Q: What does TASK give for an O vacancy with added Cl near the interface of amorphous Al2O3 on amorphous SiO2 (1.2 Å into the amorphous Al2O3 from interface 1) (remark: one site in one model; a metastable level in HSE06; includes a wider rearrangement of the stack; the same calculation in HSE06 missed its lab check)?
A: The transition level above valence band of amorphous Al2O3 (+1/0) is 4.15 eV and the transition level above valence band of amorphous Al2O3 (0/-1) is 3.97 eV.